DFT results

| formula | symmetry | system | functional | remark | result |
|---|---|---|---|---|---|
| Ti₃NiS₆ | R3̄, #148 | (112̄0) facet, slab thickness = 5.8 Å | DFT (PBEsol) | - | density of states within about 0.2 eV of the Fermi energy 0.290 states/eV per atom |
| TiPdZn2 | F-43m | - | r2SCAN meta-GGA | - | density of states within about 0.2 eV of the Fermi energy 0.472 states/eV per atom; Fermi velocity averaged over the Fermi surface 3.344 10⁵ m/s |
| MgSc₂Mn | P4/mmm, #123 | - | DFT (PBEsol) | - | density of states within about 0.2 eV of the Fermi energy 1.004 states/eV per atom; Fermi velocity averaged over the Fermi surface 2.313 10⁵ m/s; spin polarization around the Fermi energy -53.64 %; Voigt–Reuss–Hill shear modulus 33.91 GPa; Hill-averaged Young's modulus 86.84 GPa; elastic constant C11 126.4 GPa |
| Ca₄PtAu | P4/mmm, #123 | (1 0 1) facet, slab thickness = 16.2 Å | mBEEF | - | density of states within about 0.2 eV of the Fermi energy 0.395 states/eV per atom |
| Ti₂TaAl₉ | C2/m, #12 | (1 0 0) facet, slab thickness = 20.5 Å | DFT (PBEsol) | - | density of states within about 0.2 eV of the Fermi energy 0.480 states/eV per atom |
| SrRh₂Sn₂ | I4/mmm, #139 | (1 0 1) facet, slab thickness = 12.3 Å | r2SCAN+SOC | - | density of states within about 0.2 eV of the Fermi energy 0.610 states/eV per atom |
| SrAu₂Sn₂ | P2₁/m, #11 | - | rMGGAC | doubtful | density of states within about 0.2 eV of the Fermi energy 0.448 states/eV per atom |
| MgAgBi | - | (110) thin film, ~12 Å thick | DFT-LDA | - | density of states within about 0.2 eV of the Fermi energy 0.238 states/eV per atom |
| IrCuZnGa | - | (100) thin film, ~10 Å thick | HSE06 hybrid DFT | - | density of states within about 0.2 eV of the Fermi energy 0.222 states/eV per atom |
| VO₂ | I4/m, #87 | (1 0 0) facet, slab thickness = 10.0 Å | DFT-LDA | - | density of states within about 0.2 eV of the Fermi energy 0.446 states/eV per atom; spin polarization around the Fermi energy 93.12 %; largest local magnetic moment (spin contribution) 1.169 Bohr magnetons |
| ScZnSn | Pnma | (010) surface, 8.6 Å film | r2SCAN meta-GGA | - | density of states within about 0.2 eV of the Fermi energy 0.575 states/eV per atom |
| ordered MnCoSi₀.₅Ge₀.₅ | P6̄m2, #187 | (112̄0) facet, slab thickness = 7.9 Å | DFT (PBEsol) | - | density of states within about 0.2 eV of the Fermi energy 0.884 states/eV per atom; spin polarization around the Fermi energy -6.58 %; largest local magnetic moment (spin contribution) 2.567 Bohr magnetons |
| MoAl₂ | Cmcm, #63 | (0 0 1) facet, slab thickness = 9.2 Å | SCAN+rVV10 | - | density of states within about 0.2 eV of the Fermi energy 0.653 states/eV per atom |
| CaNiCN | P4/nmm, #129 | (1 0 0) facet, slab thickness = 6.8 Å | HSE06 hybrid DFT | doubtful: the average over energy may be far from the value at the Fermi level itself, and can even change the other way | density of states within about 0.2 eV of the Fermi energy 0.285 states/eV per atom |
| LaSc₅Zn₄ | - | (101) thin film, roughly 10 angstroms thick, using the ordered phase's crystallographic axes | vdW-DF2 | - | density of states within about 0.2 eV of the Fermi energy 1.438 states/eV per atom |
| SrInAlGe₂ | P3m1, #156 | - | DFT (PBEsol) | - | density of states within about 0.2 eV of the Fermi energy 0.129 states/eV per atom; Voigt–Reuss–Hill shear modulus 29.81 GPa; Hill-averaged Young's modulus 75.16 GPa; elastic constant C11 104.9 GPa; elastic constant C12 35.99 GPa; elastic constant C13 27.81 GPa |
| MgTiAu4 | - | (010) film, about 9 Å thick ({001} on the underlying tetragonal axes) | vdW-DF3-opt2 | - | density of states within about 0.2 eV of the Fermi energy 0.831 states/eV per atom |
| La₃IrPt | C2/m, #12 | (1 1 0) facet, slab thickness = 8.2 Å | r2SCAN meta-GGA | - | density of states within about 0.2 eV of the Fermi energy 0.891 states/eV per atom |
| SrCuO2 | - | (100) film, about 9 Å thick | DFT (PBEsol) | - | density of states within about 0.2 eV of the Fermi energy 0.255 states/eV per atom |
| AuAg2SiSe4 | I-42m | (100) surface, 5.8 Å film | r2SCAN meta-GGA | - | density of states within about 0.2 eV of the Fermi energy 0.825 states/eV per atom |
| Co4Cu | R-3m | (0001) surface, 10.1 Å film | r2SCAN meta-GGA | - | density of states within about 0.2 eV of the Fermi energy 0.498 states/eV per atom; spin polarization around the Fermi energy -45.78 %; largest local magnetic moment (spin contribution) 1.841 Bohr magnetons |
| Au | Im3̄m, #229 | (3 1 1) facet, slab thickness = 9.3 Å | HISS | doubtful | density of states within about 0.2 eV of the Fermi energy 0.207 states/eV per atom |
| SrLaCo | Cmcm, #63 | (1 0 0) facet, slab thickness = 3.9 Å | r2SCAN meta-GGA | doubtful: a label or description may not fit the structure that was computed | density of states within about 0.2 eV of the Fermi energy 1.393 states/eV per atom |
| Ca₂PtAs₂ | C2/m, #12 | - | DFT-LDA | - | density of states within about 0.2 eV of the Fermi energy 0.320 states/eV per atom |
| Ti₂Co₃Al₂ | R3m, #160 | (112̄0) facet, slab thickness = 5.5 Å | DFT (PBEsol) | doubtful: the cells may differ in a second way, such as a distortion that only some of them made, so their differences needn't come from the stated change | density of states within about 0.2 eV of the Fermi energy 0.964 states/eV per atom |
| Sc₃ZnGa₃Ge₂ | P6̄2m, #189 | (101̄0) facet, slab thickness = 11.8 Å | HSE06 hybrid DFT | - | density of states within about 0.2 eV of the Fermi energy 0.320 states/eV per atom |
| TiAg₄ | I4/m, #87 | (1 0 0) facet, slab thickness = 6.4 Å | HSEsol | - | density of states within about 0.2 eV of the Fermi energy 0.632 states/eV per atom |
| L12 FePd₃ | Pm3̄m, #221 | (3 1 1) facet, slab thickness = 5.8 Å | AM05 | - | density of states within about 0.2 eV of the Fermi energy 0.884 states/eV per atom; largest local magnetic moment (spin contribution) 3.426 Bohr magnetons |
| TiTa2Ru4Al | - | (110) film, about 9 Å thick, with Ag for the outermost Al | HISS | - | density of states within about 0.2 eV of the Fermi energy 0.464 states/eV per atom |
| BaPd₂Ga | R3̄m, #166 | (112̄0) facet, slab thickness = 6.6 Å | optPBE-vdW | - | density of states within about 0.2 eV of the Fermi energy 0.481 states/eV per atom |
| Co₇Pt₃ | C2/m, #12 | (1 0 0) facet, slab thickness = 12.8 Å | DFT (PBEsol) | - | density of states within about 0.2 eV of the Fermi energy 1.172 states/eV per atom; spin polarization around the Fermi energy -67.54 %; largest local magnetic moment (spin contribution) 1.994 Bohr magnetons |
| NaCl-type GdP | - | - | SCAN+rVV10 | - | density of states within about 0.2 eV of the Fermi energy 0.072 states/eV per atom; spin polarization around the Fermi energy 76.68 %; largest local magnetic moment (spin contribution) 6.879 Bohr magnetons |